| Crystal | Case | Functional | Remark | Standard free energy change ΔG° at 25 °C [kJ/mol] |
|---|---|---|---|---|
| aqueous conversion of [Zr(H2NSO3)(OH)3(H2O)3] (capped octahedral, singlet, ligand bound by 1 sulfuryl O) to [Zr(H2NSO3)(OH)3(H2O)2] (octahedral, singlet, ligand bound by 1 sulfuryl O) | balanced by liquid water; ligand, in any protonation state: sulfamate | r2SCAN-D4/SMD//B3LYP-D4 with no outer waters | not checked against measurements | -14.3 |
| aqueous conversion of [Ca(C6H4O2)(H2O)6] (capped octahedral, singlet, ligand bound by 1 phenolic O) to [Ca(C6H4O2)(H2O)5] (capped trigonal prismatic, singlet, ligand bound by 2 phenolic O) | balanced by liquid water; ligand, in any protonation state: catecholate | PBE0-D3(BJ)/SMD//B3LYP-D4 with no outer waters | not checked against measurements | 6.5 |
| the aqueous conversion of [Mn(SO4)(H2O)5] (octahedral, sextet, ligand bound by 1 sulfuryl O) to [Mn(SO4)(H2O)4] (trigonal bipyramidal, sextet, ligand bound by 1 sulfuryl O) | balanced by liquid water; ligand, in any protonation state: sulfate | PBE0-D3(BJ)/SMD//B3LYP-D4 with no outer waters | not checked against measurements | 13.1 |
| aqueous conversion of [Cd(HO2)3(H2O)2]⁻ (distorted trigonal bipyramidal, singlet, ligand bound by 3 O, protonated at O ×3) to [Cd(HO2)2(H2O2)(OH)(H2O)]⁻ (trigonal bipyramidal, singlet, ligand bound by 2 O and 1 OH, protonated at O ×3 and coordinated O) | balanced by liquid water; ligand, in any protonation state: peroxide | LC-ωPBE-D3(BJ)/SMD//B3LYP-D4 with no outer waters | not checked against measurements | -4.1 |
| aqueous conversion of [ZrCl(H2O)7]³⁺ (dodecahedral, singlet) to [ZrCl(H2O)6]³⁺ (capped trigonal prismatic, singlet) | balanced by liquid water | LC-ωPBE-D3(BJ)/SMD//B3LYP-D4 with no outer waters | not checked against measurements | 8.2 |
| the aqueous conversion of [TiO(C2H2O4)(H2O)4]²⁺ (distorted octahedral, singlet, ligand bound by 1 carboxyl O, protonated at carboxyl O ×2) to [Ti(C2HO4)(OH)(H2O)3]²⁺ (octahedral, singlet, ligand bound by 2 carboxyl O, protonated at carboxyl O) | balanced by liquid water; ligand, in any protonation state: oxalate | r2SCAN-D4/SMD//B3LYP-D4 with no outer waters | not checked against measurements | -1.9 |
| aqueous conversion of [Ta(C6H4O2)2(OH)(H2O)2] (pentagonal bipyramidal, singlet, ligand bound by 4 phenolic O) to [Ta(C6H4O2)(C6H5O2)(OH)2(H2O)2] (pentagonal bipyramidal, singlet, ligand bound by 3 phenolic O, protonated at phenolic O) | balanced by liquid water; ligand, in any protonation state: catecholate | r2SCAN-D4/SMD//B3LYP-D4 with no outer waters | not checked against measurements | 14.6 |
| aqueous conversion of [Ni(NO3)(OH)(H2O)4] (octahedral, triplet, ligand bound by 1 O) to [Ni(NO3)(OH)(H2O)3] (square pyramidal, triplet, ligand bound by 1 O) | balanced by liquid water; ligand, in any protonation state: nitrate | ωB97M-V/SMD//B3LYP-D4 with no outer waters | not checked against measurements | 12.9 |
| the aqueous conversion of [YCl2(H2O)6]⁺ (dodecahedral, singlet) to [YCl2(H2O)7]⁺ (tricapped trigonal prismatic, singlet) | balanced by liquid water | ωB97M-V/SMD//B3LYP-D4 with 12 explicit outer waters and a learned potential's vibrations | not checked against measurements; unsure by about 10 kJ/mol | 19.0 |
| aqueous conversion of [Fe(NH2OH)(H2O)5]²⁺ (octahedral, quintet, ligand bound by 1 O on N, protonated at amine N) to [Fe(NH2OH)(H2O)5]²⁺ (octahedral, quintet, ligand bound by 1 O on NH, protonated at coordinated O on N) | ligand, in any protonation state: hydroxylamine | ωB97M-V/SMD//B3LYP-D4 with no outer waters | not checked against measurements | 18.8 |
| aqueous conversion of [Cu(C2H4NO2)(OH)(H2O)2] (square pyramidal, doublet, ligand bound by 1 amine N and 1 carboxyl O) to [Cu(C2H4NO2)(OH)(H2O)] (square planar, doublet, ligand bound by 1 amine N and 1 carboxyl O) | balanced by liquid water; ligand, in any protonation state: glycinate | LC-ωPBE-D3(BJ)/SMD//B3LYP-D4 with no outer waters | not checked against measurements | -5.1 |
| aqueous conversion of [Cr(C2H7NO)(H2O)5]³⁺ (octahedral, quartet, ligand bound by 1 alcohol O, protonated at amine N) to [Cr(C2H8NO)(OH)(H2O)4]³⁺ (octahedral, quartet, ligand bound by 1 alcohol OH, protonated at amine N and coordinated alcohol O) | balanced by liquid water; ligand, in any protonation state: ethanolamine | LC-ωPBE-D3(BJ)/SMD//B3LYP-D4 with no outer waters | not checked against measurements | 0.6 |
| aqueous conversion of [AgCl(H2O)2] (distorted T-shaped, singlet) to [AgCl(H2O)] (linear, singlet) | balanced by liquid water | ωB97M-V/SMD//B3LYP-D4 with no outer waters | not checked against measurements | -3.3 |
| the aqueous conversion of [Bi(C3H4N2)(OH)(H2O)4]²⁺ (pentagonal pyramidal, singlet, ligand bound by 1 ring N, protonated at ring N) to [Bi(C3H4N2)(OH)(H2O)3]²⁺ (square pyramidal, singlet, ligand bound by 1 ring N, protonated at ring N) | balanced by liquid water; ligand, in any protonation state: pyrazole | r2SCAN-D4/SMD//B3LYP-D4 with no outer waters | not checked against measurements | 2.2 |
| aqueous conversion of [Ce(C3H3O4)(OH)(H2O)6]²⁺ (square antiprismatic, singlet, ligand bound by 1 carboxyl O, protonated at carboxyl O) to [Ce(C3H3O4)(OH)(H2O)5]²⁺ (pentagonal bipyramidal, singlet, ligand bound by 1 carboxyl O, protonated at carboxyl O) | balanced by liquid water; ligand, in any protonation state: malonate | LC-ωPBE-D3(BJ)/SMD//B3LYP-D4 with no outer waters | not checked against measurements | 6.4 |
| the aqueous conversion of [Ti(C6H11NO4)(OH)2] (distorted octahedral, singlet, ligand bound by 1 alcohol O, 1 alcohol OH, 1 amine N and 1 carboxyl O, protonated at coordinated alcohol O) to [Ti(C6H10NO4)(OH)] (trigonal bipyramidal, singlet, ligand bound by 2 alcohol O, 1 amine N and 1 carboxyl O) | balanced by liquid water; ligand, in any protonation state: bicinate | LC-ωPBE-D3(BJ)/SMD//B3LYP-D4 with no outer waters | not checked against measurements | 3.0 |